Computed values

DFT (r2SCAN) gives Al4Ga (I4/m) a formation energy of 0.0 eV per atom.
MACE-MPA-0 (machine-learned potential) predicts that the strontium zinc oxide SrZnO2 (P3_121) has a bulk modulus of 88 GPa.
DFT (PBEsol) gives ordered Hf0.5Ti0.5MoN2 (P2/m) (remark: without LO-TO splitting) a highest zone-center phonon frequency of 641 cm⁻¹.
DFT (r2SCAN) predicts that Cd6S3Se2Te (R3m) (remark: without LO-TO splitting) has a highest zone-center phonon frequency of 289 cm⁻¹.
DFT (r2SCAN) predicts that Cu2InGaSe4 (I-42m) has a lowest optical phonon at the zone centre (negative if imaginary) of 56.83 cm⁻¹.
Stillinger-Weber (force field) predicts that the mercury zinc cadmium selenide HgZnCdSe3 (Cc) (uniaxially strained by +2% along [010]) has a volume of 26 Å³ per atom.
hybrid DFT (HSE06) predicts that the calcium copper phosphide CaCu4P2 (R-3m) (-0.5% isotropic strain within the (0001) plane) has a theoretical band gap of 0.0 eV.
DFT (r2SCAN) gives the magnesium copper phosphide MgCuP (P-62m) a formation energy of -0.5 eV per atom.
r2SCAN+D3(BJ) predicts that the magnesium zinc oxide Mg4Zn3O7 (I4/mmm) has a theoretical band gap of 2.5 eV.
TASK predicts that Pt4Si3Ge (Pm) (-3% uniaxial strain along [001], other dimensions held) has a density of states within about 0.2 eV of the Fermi level of 0.209 states/eV per atom.
revTPSS predicts that BaSr2V2O8 (R3m) has a mean electron effective mass of 2.11 electron masses.
DFT (PBEsol) predicts that Li2PbGeTeS2Se (Cm) has a volume of 23 Å³ per atom.